Simulation summary

Calculations on CH3CHI adsorbed on Ir(111) precovered with hexafluoroacetylacetonate at 1.9 per nm² (1.61 nm² cell, hfac: hexafluoroacetylacetonate) with optB88-vdW//rev-vdW-DF2 (remark: the same calculation in rev-vdW-DF2 missed its lab check on clean surfaces) yield a formation energy referenced to gas-phase CH4, HI and H2 of 0.55 eV.

Calculations on the gas-phase ligand-exchange reaction GaH2(CH3) + BH3 → GaH3 + BH2CH3 with collision-limit rate theory on PBE0-D3(BJ)//ωB97X-D3(BJ) (remark: not checked against measurements; no saddle was found, and the real rate may be far lower; the pair may be trapped as a complex) yield a log10 of the upper-bound bimolecular rate constant in cm³/(molecule·s) at 100 °C (high-pressure limit) of -9.2, a log10 of the upper-bound bimolecular rate constant in cm³/(molecule·s) at 200 °C (high-pressure limit) of -9.1, a log10 of the upper-bound bimolecular rate constant in cm³/(molecule·s) at 300 °C (high-pressure limit) of -9.1 and a log10 of the upper-bound bimolecular rate constant in cm³/(molecule·s) at 400 °C (high-pressure limit) of -9.1.

With r2SCAN-D4//rev-vdW-DF2, we obtain for the sublimation Ti2(thd)2(OiPr)6(s) → Ti2(thd)2(OiPr)6(g) (molecular crystal, space group P-1, 1 formula unit per primitive cell, hypothetical packing copied from the Hf analogue, an ordered model of a disordered crystal) (remark: the same calculation in rev-vdW-DF2 missed its lab check on differences between like compounds) a ΔE_sub (static, no vibrations) of 174.0 kJ mol⁻¹, a ΔH_subl at T = 298 K of 172.1 kJ mol⁻¹ and a van der Waals (D4) contribution to the static-lattice sublimation energy of 129.2 kJ mol⁻¹.

Calculations on the etch step (*O)2SiF2 + CF3(g) → (*O)SiF2• + *OCF3 (CF3• breaking the Si-O back bond, from the O side; once the site has reacted with 1 HF) on amorphous SiO2 film surface carrying 4.1 fluorine atoms per nm² (at a site where one Si atom starts bonded to F at 1.56, F at 1.57, O at 1.60, O at 1.60 Å, 1.45 nm² cell) with transition-state theory on ωB97M-V//r2SCAN+rVV10 (remark: r2SCAN+rVV10 missed its lab check on barriers; a structure isn't fully relaxed; one patch of a glass that a learned potential made; one site of one small amorphous model; semilocal DFT tends to lower or remove radicals' barriers; the surface is metastable, as it has a lower form) yield a base-10 logarithm of the forward rate per unoccupied site in s⁻¹, from the gas at 1 Torr, 25 °C of -56.0, a base-10 logarithm of the forward rate per unoccupied site in s⁻¹, from the gas at 1 Torr, 250 °C of -31.3 and a base-10 logarithm of the forward rate per unoccupied site in s⁻¹, from the gas at 1 Torr, 600 °C of -17.9.

Calculations on a Zn atom (with a share of the trapped electrons; neighbours O at 2.08, 2.08, 2.08 and 2.30 Å; nearest metal Zn at 2.53 Å; 1.79 Å from the defect) at an O vacancy with one H 3.5 Å away (charge -1; as H on metal; the missing O was bonded to 3 In and 1 Zn; the metals nearest to the vacant site are Zn at 1.5 Å, Zn at 1.7 Å, Zn at 1.8 Å, Zn at 2.4 Å and Zn at 3.2 Å) in amorphous form of InGaZnO4 with HSE06 on r2SCAN geometries (remark: such values missed their lab check; a learned potential made the glass; metals trap two of the electrons, and in HSE06 such forms are almost never as stable as charge +1; includes a lasting rearrangement of the glass) yield a ⁶⁷Zn quadrupolar coupling constant C_Q of 14.3 MHz and a quadrupole asymmetry parameter η of 0.20.

With rev-vdW-DF2, we obtain for the band of the symmetric C-H stretch of CH3 bonded to C (the lower in wavenumber of 2 such; one mode per cell) at the reacting site after the step ZnEt2 → ZnEt* + Et* on clean Rh(111) surface (1.0 nm² cell) (remark: such values missed their lab check in r2SCAN+rVV10; the product may have lower forms) an ω_harm of 2853 1/cm.

With r2SCAN+rVV10, we obtain for the etch step (*Ge)2(*GeF)GeF + Cl2(g) → (*Ge)2GeClF + *GeClF (Cl2 breaking the Ge-Ge dimer bond) on Ge(100)-(2×1), with one F on each dimer atom (1.28 nm² cell) a Δμ_⊥ per cell (initial surface → adsorbed products, outward positive) of 0.23 e Å.

With HSE06 on r2SCAN+rVV10 geometries, we obtain for polar orthorhombic (Pca21) Hf0.5Zr0.5O2 with Sc on 9.38% of the cation sites and P on 9.38% of the cation sites (stress-free, one quasi-random Hf13Zr13Sc3P3O64 cell, uniform polarization reversal with oxygen crossing the cation planes, through Pbcm) a calculated bandgap energy (at the transition state) of 5.08 eV.

With r2SCAN+rVV10, we obtain for P21/c Hf0.5Zr0.5O2 with 6.25% of the cations replaced by Er, charge-balanced by O vacancies at 1.56% site concentration (clamped to the polar phase's (111) plane at 0% biaxial strain, in its own lowest orientation, one quasi-random Hf15Zr15Er2O63 cell) (remark: not checked against measurements; the monoclinic phase is strongly distorted) a total energy difference with respect to the Pca2_1 ferroelectric film of 43.7 meV per formula unit.

Calculations on thermal ALD of Mo on Mo(110) from MoH2Cp2, then NH3, then H2 (doses: 10 Pa for 2 s then 100 Pa for 10 s then 100 Pa for 10 s, with 5 s purges) with a mean-field microkinetic model on optB88-vdW//rev-vdW-DF2 (worse than guessing on published processes) (remark: this model missed its lab check; the precursor already loosens a ligand as it lands; the model has no sink for the precursor's carbon, so any that stays limits growth; no growth of Mo, with solid C favoured; that may be false, as this functional puts deposition too far uphill) yield a net growth per cycle (GPC) of Mo at 400 °C of 0.026 atoms/nm².

With harmonic transition-state theory on RPBE//rev-vdW-DF2, we obtain for the reaction CH3N(C)CH2C(CH3)O* + O* → CH3N(C)CH2C(CH2)O* + OH* on Ni(111) (remark: the barrier may be too low, as DFT didn't follow the whole path) a common logarithm of the rate constant of the forward reaction in s⁻¹ per site, at 200 °C and unit coverages of 8.9, a common logarithm of the rate constant of the forward reaction in s⁻¹ per site, at 300 °C and unit coverages of 9.6, a common logarithm of the rate constant of the forward reaction in s⁻¹ per site, at 400 °C and unit coverages of 10.2 and a 300 °C reverse rate constant per site at unit coverages, log10(k/s⁻¹) of 8.7.

Calculations on an O atom (bonded to 2 In and 2 Zn at 2.05 to 2.12 Å) in amorphous In-Zn mixed oxide with a molar In-to-Zn ratio of 1:1 (defect-free, quenched sample 5) with r2SCAN (remark: such values missed their lab check; a learned potential made the glass) yield a C_Q(¹⁷O) of -2.95 MHz and a quadrupole asymmetry parameter η of 0.72.